Computed values

According to r²SCAN, against HSE06's band edges, the Be interstitial in hexagonal RbZnP [#194] has a defect's deepest level, from the nearer band edge of 0.41 eV.